Task: estimate the HSE06 + Boltzmann transport with a constant mean free path result for NbNiP2 in Pnma, No. 62 (r2SCAN structure, axes b < a < c) (remark: not checked against measurements).
Answer: orbital MR (B ⊥ I, Bλ = 100 T nm, three-axis average) 2.0 %, orbital MR (B ⊥ I, Bλ = 1000 T nm, three-axis average) 54 %, longitudinal Lorentz-force magnetoresistance Δρ/ρ0 (three-axis mean, B × mean free path = 100 T nm) 0.81 % and longitudinal Lorentz-force magnetoresistance Δρ/ρ0 (three-axis mean, B × mean free path = 1000 T nm) 20 %

Task: estimate the transition-state theory on CCSD(T)//ωB97M-V result for the gas-phase reaction Si2H6 → SiH2 + SiH4 (remark: not checked against measurements; the saddle lies below the separated products).
Answer: log10 k∞ (s⁻¹) at 200 °C -7.3, log10 k∞ (s⁻¹) at 300 °C -3.1 and log10 k∞ (s⁻¹) at 400 °C -0.5